Simulation summary

Task: estimate the GGA-PBE result for the (100) surface of InAl2P2As (Imm2) (8.0 Å film).
Answer: electron affinity 4.20 eV

Q: What does GGA-PBE give for α-Al2O3(0001) surface (R-3c, no. 167) (8.7 Å thin film)?
A: The electron affinity is 1.84 eV.
In the lab, Al2O3 (phase not stated) shows an electron affinity of 1.35 eV.

Q: What does LAK give for a sheet of SnBiSbTe4 (R3m) (2 layers) (remark: doubtful)?
A: The electron affinity is 4.11 eV.

Q: What does PBEsol+D3 give for Hg2Te3Zn(010) surface (Imm2, no. 44) (6.9 Å thin film)?
A: The electron affinity is 3.65 eV.